Calculated properties

one-shot HSE06 on r2SCAN+rVV10 orbitals and geometries gives an unsupported (110) nanosheet comprising 6 cationic layers of t-ZrO2 (P42/nmc) (hkl for a 3.6 × 3.6 × 5.2 Å cell, ε_biax = +3%, bare, symmetry enforced) (remark: not checked against measurements; keeps its phase only while its symmetry is held; the k-mesh can miss a band edge) a bulk-referenced electron affinity (average of the two surfaces) of 2.86 eV. one-shot HSE06 on r2SCAN+rVV10 orbitals and geometries predicts that a free-standing (011) film of 8 cation layers cut from polar orthorhombic (Pca21) HfO2 (polar axis c, with 1 × (OH⁻ added on the positive face and H⁺ added on the negative face) per 37 Å² cell) (remark: not checked against measurements; sensitive to the arrangement of H; the k-mesh can miss a band edge) has a bulk-referenced electron affinity (positive polarization face) of 1.98 eV and an EA (bulk band edge, negative polar face) of 0.66 eV.